Calculated properties

Task: estimate the r²SCAN on HSE06 geometries result for a C interstitial paired with a Ga substitutional in silicon (defect charge 0, electron spin 1/2, point symmetry close to C_2v).
Answer: net spin on all the C atoms 0.61 electrons, net spin on all the Ga atoms -0.01 electrons and net spin on all the Si atoms 0.40 electrons

Task: estimate the DD-PBE0 on HSE06 geometries result for a H interstitial paired with C at the N position in β-silicon nitride (space group P6$_{3}$/m) (charge state -1, total spin 1/2, N site with CN = 3 (avg. N–Si 1.74 Å), point group ≈ Cs) (remark: this charge is never the stable one).
Answer: net spin on all the C atoms 0.02 electrons, net spin on all the H atoms 0.01 electrons, net spin on all the N atoms 0.35 electrons and net spin on all the Si atoms 0.62 electrons

Q: What does HSE give for a Ti interstitial in 4H-silicon carbide (4H phase, 0 charge state, spin-1 state, near-Cs symmetry) (remark: the ground state is unsure)?
A: The net spin on all the C atoms is 0.51 electrons, the net spin on all the Si atoms is 0.48 electrons and the net spin on all the Ti atoms is 1.02 electrons.

Task: estimate the r²SCAN on HSE06 geometries result for Ge at the Si position paired with C at the O position in quartz (silicon dioxide) (space group P3$_{2}$21) (0 charge state, S = 1, near-C1 symmetry).
Answer: net spin on all the C atoms 1.73 electrons, net spin on all the Ge atoms 0.03 electrons, net spin on all the O atoms 0.21 electrons and net spin on all the Si atoms 0.04 electrons

Task: estimate the PBEsol on HSE06 geometries result for F at the O position paired with C at the O position in m-hafnia (net charge 0, electron spin 1/2, host O sites with 4 bonds to Hf averaging 2.20 Å and 3 averaging 2.08 Å, symmetry close to C1) (remark: this charge is never the stable one).
Answer: net spin on all the C atoms 0.62 electrons, net spin on all the F atoms 0.00 electrons, net spin on all the Hf atoms 0.14 electrons and net spin on all the O atoms 0.24 electrons

Task: estimate the PBEsol on HSE06 geometries result for a Mg substitutional in cubic diamond (carbon) (q = 0, S = 1, approx. C3v) (remark: not a gapped ground state in this method).
Answer: net spin on all the C atoms 1.87 electrons and net spin on all the Mg atoms 0.13 electrons

Task: estimate the PBEsol on HSE06 geometries result for C at the O position in β-gallium(III) oxide (space group C2/m) (net charge +3, electron spin 1/2, host O site with 3 bonds to Ga averaging 1.91 Å, symmetry close to C1) (remark: this charge is never the stable one).
Answer: net spin on all the C atoms 0.57 electrons, net spin on all the Ga atoms 0.13 electrons and net spin on all the O atoms 0.30 electrons

Q: What does HSE give for a vacancy on the Si sublattice paired with C at the Si position in zinc-blende SiGe (space group F-43m) (spin-1/2 center in the ordered alloy, +1 charge state, symmetry close to Cs) (remark: sensitive to the k-mesh)?
A: The net spin on all the C atoms is 0.06 electrons, the net spin on all the Ge atoms is 0.69 electrons and the net spin on all the Si atoms is 0.25 electrons.